First-principles data

Formula	Space group	Case	Method	Result	experimental value
monoclinic YSb3Se6	P2_1/m	no spin	r2SCAN+rVV10	density 5.40 g/cm³; cohesive energy 3.63 eV/atom	-
rhombohedral Sr3EuRhO6	R-3c	-	r2SCAN	density 6.42 g/cm³; energy above competing phases -50 meV/atom; cohesive energy 5.38 eV/atom	-
triclinic Ag2CdSnSe3S	P1	-	r2SCAN+rVV10	density 5.65 g/cm³; energy above competing phases 10 meV/atom; cohesive energy 3.19 eV/atom	-
monoclinic MnGa31Sb24As8	Cm	-	r2SCAN+rVV10	density 5.54 g/cm³; energy above competing phases 28 meV/atom; cohesive energy 3.19 eV/atom; states at Fermi level 0.10 per eV per atom	-
monoclinic Sr2Hf3S8	C2/m	-	r2SCAN	density 4.83 g/cm³; energy above competing phases 13 meV/atom; cohesive energy 5.58 eV/atom	-
TlAlSe2	I4/mcm	-	r2SCAN	density 6.07 g/cm³; energy above competing phases 9 meV/atom; cohesive energy 3.57 eV/atom	-
monoclinic LiBeBO3	P2_1/c	-	r2SCAN+rVV10	density 2.56 g/cm³; energy above competing phases 29 meV/atom; cohesive energy 6.11 eV/atom	-
U2NiC3	Pnma	-	r2SCAN	density 12.52 g/cm³; energy above competing phases 6 meV/atom; cohesive energy 6.66 eV/atom; states at Fermi level 0.24 per eV per atom	-
monoclinic Ga2Se5	C2/m	-	optB86b-vdW	density 5.10 g/cm³; energy above competing phases 17 meV/atom	-
monocalcium silicate-walstromite	-	-	r2SCAN	density 3.08 g/cm³; energy above competing phases 14 meV/atom; cohesive energy 6.32 eV/atom	density = 2.84 g/cm³ (wollastonite, triclinic)
Ti2Ni3Cu3	Pmm2	-	r2SCAN	density 8.00 g/cm³; energy above competing phases 27 meV/atom; cohesive energy 4.64 eV/atom; states at Fermi level 0.48 per eV per atom	-
hexagonal Ni2BiS	P-6m2	-	r2SCAN	density 9.11 g/cm³; energy above competing phases 236 meV/atom; cohesive energy 3.68 eV/atom; states at Fermi level 0.64 per eV per atom	-